First-principles data

We ran BLYP on Zr<sub>3</sub>TiO [Pm-3m, cubic] (remark: doubtful: it includes the strain energy of another functional's geometry) and found that its formation energy is -1.1 eV/atom.